When CaPd3Sn2 [P6/mmm] is calculated with DFT-r2SCAN, the absorption of a small sphere in water (400 to 700 nm) is 22 μm²/μm³ and the absorption of a small sphere in water (700 to 1350 nm) is 7.5 μm²/μm³.

When GaPt6Ba2Si [R-3m, rhombohedral] is calculated with DFT-r2SCAN, the absorption of a small sphere in water (400 to 700 nm) is 16 μm²/μm³ and the absorption of a small sphere in water (700 to 1350 nm) is 5.7 μm²/μm³.

We ran DFT-r2SCAN on Sn4Al3MgBa2 [P-4m2, tetragonal] and found that its absorption of a small sphere in water (400 to 700 nm) is 11 μm²/μm³ and its absorption of a small sphere in water (700 to 1350 nm) is 5.7 μm²/μm³.

When SnSr2Sb2 [P4/mbm, tetragonal] is calculated with r2SCAN+rVV10, the absorption of a small sphere in water (400 to 700 nm) is 14 μm²/μm³ and the absorption of a small sphere in water (700 to 1350 nm) is 12 μm²/μm³.

We ran DFT-r2SCAN on Zn2Ag9La3 [Immm, orthorhombic] and found that its absorption of a small sphere in water (400 to 700 nm) is 29 μm²/μm³ and its absorption of a small sphere in water (700 to 1350 nm) is 4.6 μm²/μm³.

We ran DFT-r2SCAN on Ga2Mo3VC2 [P3m1, trigonal] and found that its absorption of a small sphere in water (400 to 700 nm) is 12 μm²/μm³ and its absorption of a small sphere in water (700 to 1350 nm) is 4.9 μm²/μm³.

When NiP4 [P2_1/c, monoclinic] is calculated with DFT-r2SCAN, the absorption of a small sphere in water (400 to 700 nm) is 11 μm²/μm³ and the absorption of a small sphere in water (700 to 1350 nm) is 9.1 μm²/μm³.

When InZnMg6 [P-6m2, hexagonal] is calculated with DFT-r2SCAN, the absorption of a small sphere in water (400 to 700 nm) is 5.9 μm²/μm³ and the absorption of a small sphere in water (700 to 1350 nm) is 1.7 μm²/μm³.

We ran DFT-r2SCAN on SnIn2Zr9 [P4/mmm, tetragonal] and found that its absorption of a small sphere in water (400 to 700 nm) is 16 μm²/μm³ and its absorption of a small sphere in water (700 to 1350 nm) is 4.6 μm²/μm³.

We ran DFT-r2SCAN on AgZr2Sc [Pmma, orthorhombic] and found that its absorption of a small sphere in water (400 to 700 nm) is 16 μm²/μm³ and its absorption of a small sphere in water (700 to 1350 nm) is 4.8 μm²/μm³.

When Ti2Fe3Al [P4/mmm] is calculated with DFT-r2SCAN, the absorption of a small sphere in water (400 to 700 nm) is 7.4 μm²/μm³ and the absorption of a small sphere in water (700 to 1350 nm) is 2.7 μm²/μm³.

When PdLaP [I4_1md, tetragonal] is calculated with DFT-r2SCAN, the absorption of a small sphere in water (400 to 700 nm) is 13 μm²/μm³ and the absorption of a small sphere in water (700 to 1350 nm) is 4.0 μm²/μm³.

We ran DFT-r2SCAN on V10Si6B [P-31m] and found that its absorption of a small sphere in water (400 to 700 nm) is 14 μm²/μm³ and its absorption of a small sphere in water (700 to 1350 nm) is 5.0 μm²/μm³.

We ran r2SCAN+rVV10 on SnSc4Te3 [I4/mmm, tetragonal] and found that its absorption of a small sphere in water (400 to 700 nm) is 17 μm²/μm³ and its absorption of a small sphere in water (700 to 1350 nm) is 9.9 μm²/μm³.

When Sn2Au8Cu [Immm, orthorhombic] is calculated with DFT-r2SCAN, the absorption of a small sphere in water (400 to 700 nm) is 18 μm²/μm³ and the absorption of a small sphere in water (700 to 1350 nm) is 2.5 μm²/μm³.

When CaPd5As2 [Immm] is calculated with DFT-r2SCAN, the absorption of a small sphere in water (400 to 700 nm) is 22 μm²/μm³ and the absorption of a small sphere in water (700 to 1350 nm) is 7.3 μm²/μm³.